Calculated properties

Compound, Symmetry, System, Functional, Result
Tl2GeSe3, #2, under biaxial strain of -1.5% in the (001) plane, PBEsol, cell volume per atom 27.7 A^3/atom
LaCu2AsP, #65, -, PET-OMat-S (machine-learned potential), ΔEf -0.69 eV/atom
Co9ZnGa2, #123, under biaxial strain of -4.5% in the (001) plane, r2SCAN, density of electronic states g(E) within roughly 0.4 eV on either side of the Fermi level 0.940 states/eV per atom; spin polarization P close to the Fermi level -71.94 %; maximum atom-resolved spin moment 1.821 Bohr magnetons
MgMnCu4Zn2, #123, -, AM05, calculated VBM–CBM gap 0.00 eV